DFT results

## Hf(NEtMe)4 adsorbed on amorphous HfO2 with 6.7 OH per nm², coverage 0.42 per nm², intact
r2SCAN+rVV10 results
remark: not checked against measurements; partly dissociated, with a bond stretched by over 18%; one small patch, and a learned potential made the glass; at best metastable, as a reacted form is lower in r2SCAN+rVV10
adsorption energy (negative if bound): -1.95 eV

## molybdenum acetylacetonate complex Mo(acac)3 adsorbed on Mo(110), acac: acetylacetonate
rev-vdW-DF2 results
remark: this method missed its lab check
adsorption energy (negative if bound): -6.83 eV
formation energy (against Mo(s), CH4(g), H2O(g) and H2(g)): 8.72 eV

## SiMe3F adsorbed on hydroxylated monoclinic ZrO2(-111), with 4.5 bridging OH per nm², coverage 0.75 per nm², intact
ωB97M-V//r2SCAN+rVV10 results
remark: not checked against measurements; at best metastable, as a reacted form is lower in r2SCAN+rVV10
adsorption energy (negative if bound): -0.89 eV

## AlMe2Cl adsorbed on hydroxylated α-Al2O3(0001), with 15.3 bridging OH per nm², coverage 0.73 per nm², intact
HSE06-D3//r2SCAN+rVV10 results
remark: not checked against measurements; counts from the monomer, though the vapour can be largely dimers
adsorption energy (negative if bound): -2.12 eV

## BF$_{3}$/O-terminated TiN(111), O filling the next N layer, one in three O bearing H, coverage 1.08 per nm², intact
vdW-DF2 results
remark: not checked against measurements; an idealized termination
adsorption energy (negative if bound): -1.02 eV

## Cu(hfac)2 adsorbed on Al-terminated θ-CuAl2(001), hfac: hexafluoroacetylacetonate
rev-vdW-DF2 results
remark: this method missed its lab check
adsorption energy (negative if bound): -6.16 eV
formation energy (against Cu(s), H2O(g), CH4(g), HF(g) and H2(g)): 14.39 eV

## acetic acid adsorbed on hydroxylated anatase TiO2(001), with 4.7 terminal OH per nm², coverage 0.78 per nm², intact
ωB97M-V//r2SCAN+rVV10 results
remark: not checked against measurements; the real surface's reconstruction is left out
adsorption energy (negative if bound): -0.75 eV

## AlHCl$_{2}$* on Ru(0001)
optB88-vdW//rev-vdW-DF2 results
remark: the same calculation in rev-vdW-DF2 missed its lab check
adsorption energy (negative if bound): -2.85 eV
formation energy (against Al(s), HCl(g) and H2(g)): -4.76 eV

## tricarbonyl(1,3-cyclohexadiene)ruthenium adsorbed on α-cristobalite SiO2(101) with 4.9 single silanols per nm², coverage 0.61 per nm², intact
r2SCAN+rVV10 results
remark: this method missed its lab check
adsorption energy (negative if bound): -0.68 eV

## SiH2I2 adsorbed on amorphous InGaZnO4 with 6.9 OH per nm², coverage 0.86 per nm², intact
r2SCAN+rVV10 results
remark: not checked against measurements; one small patch, and a learned potential made the glass; the surface is metastable, as it has a lower form; at best metastable, as a reacted form is lower in r2SCAN+rVV10
adsorption energy (negative if bound): -0.91 eV

## Si(nPr)(OMe)3 adsorbed on bare Co(0001), coverage 0.68 per nm², intact
r2SCAN+rVV10 results
remark: this method missed its lab check
adsorption energy (negative if bound): -1.50 eV

## trisilylamine adsorbed on Si(100)-(2×1), with one OH and one H on each dimer, and every OH on the same side of the row, coverage 0.85 per nm², intact
ωB97M-V//r2SCAN+rVV10 results
remark: not checked against measurements
adsorption energy (negative if bound): -0.69 eV